When a 2D sheet of WMo2S4Te2 [Cm, no. 8] (1 layer) is calculated with rVV10, the m_e* is 0.54 m₀.